DFT results

FeRuSb6 (space group C2/m) by r2SCAN+rVV10 => 3d-projected electron count per Fe site in the occupied bands 6.7, DOS-weighted average of E − EF over occupied Fe 3d states -2.47 eV, 4d-projected electron count per Ru site in the occupied bands 7.6, DOS-weighted average of E − EF over occupied Ru 4d states -2.00 eV, 5s-projected electron count per Sb site in the occupied bands 1.7, DOS-weighted average of E − EF over occupied Sb 5s states -9.11 eV
Sc7Pd2TeSe (space group Imm2) by r2SCAN => 3d-projected electron count per Sc site in the occupied bands 1.8, DOS-weighted average of E − EF over occupied Sc 3d states -1.68 eV, 4d-projected electron count per Pd site in the occupied bands 9.2, DOS-weighted average of E − EF over occupied Pd 4d states -3.88 eV, 5s-projected electron count per Te site in the occupied bands 1.7, DOS-weighted average of E − EF over occupied Te 5s states -12.59 eV